Crystal  Symmetry  Case  Functional  ΔH_sol(Sn on Si site) [eV]  Heat of solution of tin on the silicon sublattice at the solubility limit [eV]  ΔV per Sn-for-Si substitution [Å3]
chromium silicide CrSi  #129  isolated Sn solute atom  r²SCAN  2.59  2.59  10.0